When MnFeNi6 in No. 225 is calculated with r2SCAN (remark: doubtful: it includes the strain energy of another functional's geometry), the formation energy is -0.2 eV/atom. We ran PBE on 4H-ZnS in No. 186 (initial space group P63mc) and found that its formation energy is -0.8 eV/atom. Experimentally, ZnS (phase not stated) has a formation enthalpy of -205.3 kJ/mol (298 K). We ran AM05 on AgNiAl2 in P-6m2 and found that its formation energy is -0.3 eV/atom. We ran PBE on ordered YSc0.5Al0.5N2 in No. 160 (remark: doubtful: it includes the strain energy of another functional's geometry) and found that its formation energy is -1.7 eV/atom.